Calculated properties

We ran r2SCAN meta-GGA on a Zn atom (bonded to 5 O; 2.75 Å from the defect) at interstitial H (charge +1; as a hydroxyl; nearest metals In at 2.6 Å, In at 2.6 Å, Zn at 2.8 Å, In at 2.8 Å and Zn at 3.0 Å) in amorphous InGaZnO₄ with a low mass density of 4.75 g cm⁻³ (remark: such values missed their lab check; a learned potential made the glass) and found that its quadrupole coupling C_Q of ⁶⁷Zn is -14.7 MHz and its field-gradient asymmetry η is 0.79.